Computed values

Mg2CdTeSe2 (P2_1) was studied in PET-OMAD-S (machine-learned potential), where its bulk modulus equals 42 GPa. Within LDA, Rb2MgGeTe4 (I-42m) (-1.6% biaxial strain in the (100) plane) is found to have a calculated minimum direct band gap of 0.848 eV.